Calculations on AlTa₇N₈ (Fm3̄m, cubic) with r²SCAN yield a shear modulus of 129 GPa and a Young's modulus of 343 GPa.
Calculations on bismuth telluride chloride (P6₃mc, hexagonal) with r2SCAN+rVV10 yield a shear modulus of 13 GPa and a Young's modulus of 32 GPa.
Calculations on Y₄CN (Imma, orthorhombic) with r²SCAN yield a shear modulus of 46 GPa and a Young's modulus of 115 GPa.
Calculations on As₂SO₆ (P2₁2₁2, orthorhombic) with r2SCAN+rVV10 yield a shear modulus of 14 GPa and a Young's modulus of 36 GPa.
With r2SCAN+rVV10, we obtain for Ti₂ReHg (P4/mmm, tetragonal) a shear modulus of 76 GPa and a Young's modulus of 197 GPa.
With r2SCAN+rVV10, we obtain for Ba₂W₂N₅ (C2/m, monoclinic) a shear modulus of 53 GPa and a Young's modulus of 136 GPa.
Calculations on WCrB₂ (Amm2, orthorhombic) with r²SCAN yield a shear modulus of 208 GPa and a Young's modulus of 504 GPa.
With r²SCAN, we obtain for FeCo₃Ge (R3̄m, rhombohedral) a shear modulus of 97 GPa and a Young's modulus of 252 GPa.
With r²SCAN, we obtain for calcium squarate (I4₁/amd, tetragonal) a shear modulus of 19 GPa and a Young's modulus of 52 GPa.
Calculations on Hf₃CBi (Cmcm, orthorhombic) with r2SCAN+rVV10 yield a shear modulus of 60 GPa and a Young's modulus of 157 GPa.
Calculations on ordered Ta₀.₃Nb₀.₇ (C2/m, monoclinic) with r²SCAN yield a shear modulus of 41 GPa and a Young's modulus of 115 GPa.
Calculations on Ac3Fe2O9 (P-3m1) with r2SCAN+U yield a shear modulus of 59 GPa and a Young's modulus of 156 GPa.
Calculations on NaAg₈Al₄ (I4/mmm, tetragonal) with r²SCAN yield a shear modulus of 34 GPa and a Young's modulus of 90 GPa.
With r²SCAN, we obtain for Sr₃Zn₃Al (C2/m, monoclinic) a shear modulus of 15 GPa and a Young's modulus of 39 GPa.
Calculations on TiV6Mo5 (Cmmm) with r2SCAN+rVV10 yield a shear modulus of 45 GPa and a Young's modulus of 126 GPa.
Calculations on OsSbS (P21/c) with r2SCAN+rVV10 yield a shear modulus of 110 GPa and a Young's modulus of 271 GPa.
With r²SCAN, we obtain for Sr₃Rh₂ (Cmmm, orthorhombic) a shear modulus of 17 GPa and a Young's modulus of 44 GPa.
Calculations on ordered In₀.₂₅Ga₀.₇₅N (P4̄3m, cubic) with r²SCAN yield a shear modulus of 92 GPa and a Young's modulus of 235 GPa.
Calculations on Zr₃ZnO (Cmcm, orthorhombic) with r2SCAN+rVV10 yield a shear modulus of 84 GPa and a Young's modulus of 211 GPa.
Calculations on alpha-VIr (Cmmm, orthorhombic) with r²SCAN yield a shear modulus of 132 GPa and a Young's modulus of 342 GPa.
With r2SCAN+rVV10, we obtain for Ni₃Te₂ (P2₁/m, monoclinic) a shear modulus of 36 GPa and a Young's modulus of 94 GPa.
Calculations on RbPt₄Sn₁₂ (Im3̄, cubic) with r²SCAN yield a shear modulus of 13 GPa and a Young's modulus of 37 GPa.
With r²SCAN, we obtain for LiPtPb₄ (I4/mcm, tetragonal) a shear modulus of 16 GPa and a Young's modulus of 43 GPa.
With r2SCAN+rVV10, we obtain for NaDyCl₄ (P1̄, triclinic) a shear modulus of 14 GPa and a Young's modulus of 37 GPa.